{"formula": "O3 adsorbate on Ni(111)", "xc": "RPBE//rev-vdW-DF2", "remark": "the same calculation in rev-vdW-DF2 missed its lab check; a stray imaginary mode, so a lower structure may lie near; some starts fell apart, so it may be short-lived", "surface binding energy of the adsorbate, Eb (negative if bound) [eV]": -1.99, "reaction energy of formation from gaseous H2O and gaseous H2 [eV]": 6.57}
{"formula": "LaIr4B4", "sg": "P42/n", "case": "r2SCAN-optimized geometry", "xc": "r2SCAN + spin-orbit coupling", "ballistic-limit conductance per cross-sectional area, current crossing the (001) plane [×10¹⁵ S/m²]": 0.344, "ballistic-limit conductance per cross-sectional area, current crossing the (100) plane [×10¹⁵ S/m²]": 0.143, "ballistic-limit conductance per cross-sectional area, current crossing the (110) plane [×10¹⁵ S/m²]": 0.146, "ballistic-limit conductance per cross-sectional area, current crossing the (101) plane [×10¹⁵ S/m²]": 0.317, "ballistic-limit conductance per cross-sectional area, current crossing the (111) plane [×10¹⁵ S/m²]": 0.295}
{"formula": "amorphous Al2O3 with 7.2 OH per nm²", "case": "Mg atom (bonded to 2 C, and to 4 O of the surface) of intact adsorbed MgCp2, coverage 0.90 per nm²", "xc": "r2SCAN on r2SCAN+rVV10 geometries", "remark": "one small patch, and a learned potential made the glass; the surface is metastable, as it has a lower form; partly dissociated, with a bond stretched by over 18%; a bond of the surface opens", "ground-state partial charge on Mg from Bader analysis [e]": 1.69, "q_Bader(Mg) with the core hole (hole charge included) [e]": 2.14, "adsorbate's uptake of Bader electrons in response to core ionisation (overstates the charge transfer)": 0.20}
{"formula": "vitreous Si2N2O", "case": "reaction Si-N + H2 → Si-H + H-N of one molecule with one Si-N bond, for one typical Si–N bond of length 1.75 Å, Si bound to 1 O and 3 N, departing N bound to 3 Si, Si–N–Si angles of 119° and 132° to this bond", "xc": "r2SCAN on r2SCAN+rVV10 geometries", "remark": "barely checked against measurements; a learned potential made the glass; other bonds change too; probably about 0.2 eV too low, to judge by coupled cluster on molecules; the highest of 2 saddles", "barrier height ΔE‡ relative to the infinitely separated molecule and glass [eV]": 2.99, "reaction barrier measured from the molecule's most stable state beside the bond [eV]": 2.42}
{"formula": "hydrogen interstitial defect in amorphous In-Ga-Zn oxide of metal composition In:Ga:Zn = 3:1:2", "case": "S7 (168-atom structural model)", "xc": "HSE06 (relaxed in HSE06) + transition-state theory with r2SCAN prefactors", "remark": "a learned potential made the glass; the activation energy is too high, to judge by measurements", "diffusion activation energy of the defect (charge state +1, 100–400 °C) [eV]": 1.38, "log10 of the diffusion pre-exponential factor D0 in cm²/s, charge state +1, 100 to 400 °C": -0.5}
{"formula": "borophosphosilicate glass with a 3:2:14 molar ratio of boron to phosphorus to silicon (model composition Si28B6P4O75)", "case": "reaction Si-O + H2O → Si-OH + H-O of one molecule with one Si-O bond, bond with the minimum transition-state energy among those sampled", "xc": "r2SCAN on r2SCAN+rVV10 geometries", "remark": "barely checked against measurements; the glass is a bond-switching model; probably about 0.2 eV too low, to judge by coupled cluster on molecules; the molecule may have easier ways to react", "reaction barrier measured from the molecule's most stable state beside the bond [eV]": 1.30}
{"formula": "a-InGaZnO (In:Ga:Zn = 3:2:1)", "case": "Zn atom (bonded to 4 O; 3.06 Å from the defect) at an O vacancy holding two H (charge 0; as two H on metals; the missing O was bonded to 2 In, 1 Ga and 1 Zn; nearest metals Zn at 1.9 Å, Ga at 2.1 Å, In at 2.5 Å, In at 3.1 Å and In at 3.6 Å)", "xc": "HSE06 on r2SCAN geometries", "remark": "such values missed their lab check; a learned potential made the glass", "⁶⁷Zn quadrupole coupling constant (C_Q) [MHz]": 34.3}
{"formula": "Ru(0001) slab with an ordered (2×2) overlayer of O adatoms in threefold hcp positions (¼ monolayer)", "case": "Si atom (in HISi; bonded to H and I, and to O and Ru of the surface) of reacted SiH2I2 (split into HISi (on O and Ru), H (on Ru) and I (on Ru)), surface concentration Γ = 0.99 nm⁻²", "xc": "r2SCAN on r2SCAN+rVV10 geometries", "remark": "other products may be lower", "ground-state partial charge on Si from Bader analysis [e]": 2.08, "q_Bader(Si) with the core hole (hole charge included) [e]": 1.34, "adsorbate's uptake of Bader electrons in response to core ionisation (overstates the charge transfer)": 1.23}
{"formula": "ordered Hf0.5Zr0.5O2", "sg": "Pc", "case": "vacant oxygen site paired with a vacant zirconium site, polar orthorhombic phase, Hf and Zr in alternate (001) planes, charge -1, spin 1/2, on the O site with 1 Hf and 2 Zr at a mean 2.11 Å, about C1 symmetry, nucleus: O with 2 Zr at 2.07 to 2.15 Å, 1 Hf at 2.19 Å and 1 O at 2.21 Å, 2.21 Å from the atom with the most spin", "xc": "r2SCAN on HSE06 geometries", "remark": "this charge is never the stable one; in a test radical the isotropic part was over 25% off the all-electron value", "isotropic ¹⁷O HFCC [MHz]": -64.7, "electron–nuclear dipolar coupling constant T for ¹⁷O (A∥ = A_iso + 2T) [MHz]": -46.7}
{"formula": "wurtzite AlN with Hf on 2.08% of the cation sites and C on 2.08% of the anion sites", "case": "stress-free, one quasi-random Al47HfCN47 cell", "xc": "r2SCAN meta-GGA", "remark": "the same calculation in HSE06 missed its lab check", "theoretical electronic band gap (counting any defect levels) [eV]": 4.34}
{"formula": "H_i defect in amorphous In-Ga oxide, cation ratio In:Ga = 3:1", "case": "structure 5, 180 atoms per cell, EF = EC, μ = ½E(H2)", "xc": "DD-PBE0", "remark": "a learned potential made the glass; not checked against measurements", "formation energy at the most stable site in charge state +1 [eV]": -1.13, "most-stable-site formation energy (charge -1, only hydridic H counted at -1) [eV]": 0.74, "formation energy of a hydroxyl with two nearby trapped electrons at the most stable site in charge state -1 [eV]": -0.12}
{"formula": "reaction ring-C6* → chain-C6* on Al/Co-terminated CoAl(110)", "case": "chain-C6: a chain of bare carbon atoms, ring-C6: a ring of bare carbon atoms", "xc": "harmonic transition-state theory on rev-vdW-DF2", "remark": "this method missed its lab check on barriers", "log₁₀ of the forward rate constant kf (s⁻¹) at 200 °C": 5.5, "log₁₀ of the forward rate constant kf (s⁻¹) at 300 °C": 6.9, "log₁₀ of the forward rate constant kf (s⁻¹) at 400 °C": 7.9, "decadic logarithm of the backward rate coefficient in s⁻¹ at 300 °C": -9.3}
{"formula": "amorphous InGaZnO4 with 6.9 OH per nm²", "case": "reaction O-H* + O-Sn(NMe2)3* → (O)2Sn(NMe2)2* + HNMe2 (later ligand exchange; following O-H* + Sn(NMe2)4 → O-Sn(NMe2)3* + HNMe2; the grafted Sn is bonded to two O of the surface), 1.16 nm² cell", "xc": "r2SCAN+rVV10", "remark": "this method missed its lab check on barriers; one patch of a glass that a learned potential made", "activation energy [eV]": 0.85}
{"formula": "gaseous PH2(SH)", "case": "name: (sulfanyl)phosphine", "xc": "ωB97M-V//ωB97X-D3(BJ)", "S 3p character of the vertically ionized orbital [%]": 90, "H 1s character of the vertically ionized orbital [%]": 8, "rms radius of the orbital vacated by ionization without geometry relaxation [Å]": 1.5}
{"formula": "H-covered Ge(111)", "case": "reaction SnH4(g) + H* → SnH3* + H2(g) (exchange with a surface group; the two bonds swap partners) at a surface Ge atom, surface cell area 1.25 nm²", "xc": "HSE06-D3(BJ)//r2SCAN+rVV10 with a ωB97M-V cluster correction", "remark": "not checked against measurements; other bonds change too; the product isn't quite the equation's", "energy of the separated products relative to the separated reactants [eV]": 0.32, "pre-desorption reaction energy, from separated reactants to adsorbed products [eV]": 0.27, "desorption energy of the gaseous product [eV]": 0.05}
{"formula": "bixbyite diindium trioxide", "case": "carbon replacing oxygen paired with a vacant oxygen site, charge +1, spin 1/2, about C1 symmetry, nucleus: In with 5 O at 2.12 to 2.23 Å and 1 C at 2.45 Å, 2.45 Å from the atom with the most spin", "xc": "DD-PBE0 on HSE06 geometries", "remark": "this charge is never the stable one", "¹¹⁵In nuclear quadrupole coupling constant [MHz]": 82.8, "site spin magnetisation (Voronoi-cell integration) [electrons]": 0.057}